Computed values

an N dangling bond (backed by three Ga) with added F near the interface of Al2SiO5 on GaN(0001) (1.2 Å into the GaN from interface 2, the N face, (000-1), of GaN against Al2SiO5) was studied in hybrid DFT (HSE06) (remark: one site in one model; the site was built around H, so may be tight; a lower structure may be missing; the passivant doesn't stay bonded at the defect; the defect moves or rebonds away from this site; its depth differs with its charge; not checked against measurements), where its passivation reaction energy (negative if exothermic) exchanging atoms with F2 molecules (Fermi level at mid-gap of GaN) equals -2.57 eV and its passivation reaction energy (negative if exothermic) from HF, releasing 1/2 H2 (Fermi level at mid-gap of GaN) equals 0.33 eV.
Within HISS, a near-interfacial N-DB (backed by 2 Si, F added) in the Si2N2O/Si(001) stack (3.2 Å into the a-Si2N2O from interface 2) (remark: one site in one model; the site was built around H, so may be tight; a lower structure may be missing; not checked against measurements) is found to have a passivation reaction energy (negative if exothermic) exchanging atoms with F2 molecules (Fermi level at mid-gap of Si) of -1.72 eV and a passivation reaction energy (negative if exothermic) from HF, releasing 1/2 H2 (Fermi level at mid-gap of Si) of 1.32 eV.
Within HISS, a V_O–F complex near the interface of Al2O3 with In-terminated InAs(001) (0.4 Å into the amorphous Al2O3 from interface 1, the upper cation-terminated (001) face of InAs against Al2O3) (remark: one site in one model; includes a wider rearrangement of the stack; a lower structure may be missing; not checked against measurements) is found to have a passivation reaction energy (negative if exothermic) exchanging atoms with F2 molecules (Fermi level at mid-gap of InAs) of -5.01 eV and a passivation reaction energy (negative if exothermic) from HF, releasing 1/2 H2 (Fermi level at mid-gap of InAs) of -1.97 eV.
Within hybrid DFT (HSE06), an O vacancy with added 2 F near the interface of amorphous ZrO2 on amorphous Al2O3 (0.1 Å into the amorphous Al2O3 from interface 1) (remark: one site in one model; the defect moves or rebonds away from this site; a lower structure may be missing; its depth differs with its charge; not checked against measurements) is found to have a passivation reaction energy (negative if exothermic) exchanging atoms with F2 molecules (Fermi level at mid-gap of amorphous ZrO2) of -5.78 eV and a passivation reaction energy (negative if exothermic) from 2 HF, releasing H2 (Fermi level at mid-gap of amorphous ZrO2) of 0.03 eV.
missing O atom with F added, near the boundary of amorphous HfO2 on amorphous Al2O3 (1.9 Å into the a-HfO2 from interface 1) was studied in DFT (r2SCAN) (remark: one site in one model; the defect moves or rebonds away from this site; a lower structure may be missing; a nearby site is lower; a lower state of another sort isn't counted; not checked against measurements), where its passivation reaction energy (negative if exothermic) exchanging atoms with F2 molecules (Fermi level at mid-gap of amorphous HfO2) equals -4.01 eV and its passivation reaction energy (negative if exothermic) from HF, releasing 1/2 H2 (Fermi level at mid-gap of amorphous HfO2) equals -1.19 eV.
Within HISS, an O-vacancy–F complex near the interface of non-crystalline Al2O3 on SnO(001) (z = 2.7 Å into SnO, with z = 0 at interface 1) (remark: one site in one model; includes a wider rearrangement of the stack; a lower state of another sort isn't counted; not checked against measurements) is found to have a passivation reaction energy (negative if exothermic) exchanging atoms with F2 molecules (Fermi level at mid-gap of SnO) of -2.58 eV and a passivation reaction energy (negative if exothermic) from HF, releasing 1/2 H2 (Fermi level at mid-gap of SnO) of 0.46 eV.
V_O with 2 added F near the a-Al2O3/a-SiO2 interface (1.7 Å into the a-SiO2 from interface 1) was studied in DFT (r2SCAN) (remark: one site in one model; includes a wider rearrangement of the stack; not checked against measurements), where its passivation reaction energy (negative if exothermic) exchanging atoms with F2 molecules (Fermi level at mid-gap of amorphous Al2O3) equals -9.62 eV and its passivation reaction energy (negative if exothermic) from 2 HF, releasing H2 (Fermi level at mid-gap of amorphous Al2O3) equals -3.99 eV.
V_O with 2 added F near the a-Hf0.5Zr0.5O2/a-SiO2 interface (1.2 Å into the a-Hf0.5Zr0.5O2 from interface 1) was studied in DFT (r2SCAN) (remark: one site in one model; a nearby site is lower; a lower state of another sort isn't counted; a lower structure may be missing; includes a wider rearrangement of the stack; not checked against measurements), where its passivation reaction energy (negative if exothermic) exchanging atoms with F2 molecules (Fermi level at mid-gap of amorphous Hf0.5Zr0.5O2) equals -8.85 eV and its passivation reaction energy (negative if exothermic) from 2 HF, releasing H2 (Fermi level at mid-gap of amorphous Hf0.5Zr0.5O2) equals -3.22 eV.
Within HISS, a regular As-As bond with added 2 F near the interface of Al2O3 on As-terminated In0.5Ga0.5As(001) (1.2 Å into the In0.5Ga0.5As from interface 2, the lower As-terminated (001) face of In0.5Ga0.5As against Al2O3) (remark: one site in one model; a lower state of another sort isn't counted; the passivant doesn't stay bonded at the defect; includes a wider rearrangement of the stack; not checked against measurements) is found to have a passivation reaction energy (negative if exothermic) exchanging atoms with F2 molecules (Fermi level at mid-gap of In0.5Ga0.5As) of -8.11 eV and a passivation reaction energy (negative if exothermic) from 2 HF, releasing H2 (Fermi level at mid-gap of In0.5Ga0.5As) of -2.03 eV.
Within HISS, a near-interface V_O–F complex for SiO2 on strain-relaxed Si0.25Ge0.75(001) (0.0 Å into the a-SiO2 from interface 1) (remark: one site in one model; not checked against measurements) is found to have a passivation reaction energy (negative if exothermic) exchanging atoms with F2 molecules (Fermi level at mid-gap of Si0.25Ge0.75) of -3.22 eV and a passivation reaction energy (negative if exothermic) from HF, releasing 1/2 H2 (Fermi level at mid-gap of Si0.25Ge0.75) of -0.18 eV.
an O vacancy with added F near the interface of nitrided SiO2 on the polar faces of 4H-SiC (0.9 Å into the amorphous SiO2 from interface 1, the Si face, (0001), of 4H-SiC against nitrided SiO2) was studied in DFT (r2SCAN) (remark: one site in one model; not checked against measurements), where its passivation reaction energy (negative if exothermic) exchanging atoms with F2 molecules (Fermi level at mid-gap of 4H-SiC) equals -4.38 eV and its passivation reaction energy (negative if exothermic) from HF, releasing 1/2 H2 (Fermi level at mid-gap of 4H-SiC) equals -1.57 eV.
a normal Si–Si bond plus one extra F atom near the interface of SiO2 with strain-relaxed Si0.5Ge0.5(001) (z = 0.7 Å into Si0.5Ge0.5, with z = 0 at interface 2) was studied in DFT (r2SCAN) (remark: one site in one model; the passivant doesn't stay bonded at the defect; not checked against measurements), where its passivation reaction energy (negative if exothermic) exchanging atoms with F2 molecules (Fermi level at mid-gap of Si0.5Ge0.5) equals -3.13 eV and its passivation reaction energy (negative if exothermic) from HF, releasing 1/2 H2 (Fermi level at mid-gap of Si0.5Ge0.5) equals -0.32 eV.